PBE predicts that AlB₂P₂Sb [P3m1, no. 156] has a single-crystal elastic constant C13 of 42.13 GPa, a single-crystal elastic constant C33 of 248.5 GPa, a single-crystal elastic constant C44 of 65.33 GPa, an isotropic Poisson ratio (VRH) of 0.207, an empirically predicted hardness HV of 11.13 GPa and a polycrystalline P-wave velocity of 7.264 km/s.

LDA predicts that NbS2 [P-3m1] has a single-crystal elastic constant C13 of 15.40 GPa, a single-crystal elastic constant C33 of 70.73 GPa, a single-crystal elastic constant C44 of 27.75 GPa and an isotropic Poisson ratio (VRH) of 0.191.

GFN1-xTB (tight binding) gives Mo₄S₆SeTe [P3m1, no. 156] (remark: doubtful: it relaxed to a cell whose proportions differ from the given one's by over 8%) a single-crystal elastic constant C13 of 14.24 GPa, a single-crystal elastic constant C33 of 97.66 GPa, a single-crystal elastic constant C44 of 8.62 GPa and an isotropic Poisson ratio (VRH) of 0.285.

PBEsol gives RuCuAl2 [P4/mmm] a single-crystal elastic constant C13 of 125.4 GPa, a single-crystal elastic constant C33 of 250.5 GPa, a single-crystal elastic constant C44 of 108.8 GPa, an isotropic Poisson ratio (VRH) of 0.274, a polycrystalline P-wave velocity of 6.486 km/s and a shear sound speed (polycrystalline) of 3.617 km/s.

r2SCAN+D4 predicts that CaMg₂Bi₂ [P3̄m1, no. 164] has a single-crystal elastic constant C13 of 20.26 GPa, a single-crystal elastic constant C33 of 69.60 GPa, a single-crystal elastic constant C44 of 28.02 GPa, an isotropic Poisson ratio (VRH) of 0.226, a polycrystalline P-wave velocity of 3.656 km/s and a shear sound speed (polycrystalline) of 2.176 km/s.

PBE predicts that MgCdZnS3 [P3m1] has a single-crystal elastic constant C13 of 37.91 GPa, a single-crystal elastic constant C33 of 105.6 GPa and a single-crystal elastic constant C44 of 18.04 GPa.

PBE predicts that TaNbGe [P3m1] has a single-crystal elastic constant C13 of 138.4 GPa, a single-crystal elastic constant C33 of 244.2 GPa, a single-crystal elastic constant C44 of 72.21 GPa, an orientationally averaged unscreened plasma frequency of 4.438 eV, an ωp (basal plane) of 4.423 eV and an isotropic Poisson ratio (VRH) of 0.398.

PBEsol gives ScY2AlN4 [P-42m] a single-crystal elastic constant C13 of 128.1 GPa, a single-crystal elastic constant C33 of 142.3 GPa and a single-crystal elastic constant C44 of 52.34 GPa.